Calculated properties

With r2SCAN+rVV10, we obtain for TaMnS<sub>4</sub> in P2/m a N(E<sub>F</sub>) including spin-orbit coupling of 0.29 per eV per atom and an atomisation energy per atom including spin-orbit effects of 4.91 eV atom⁻¹.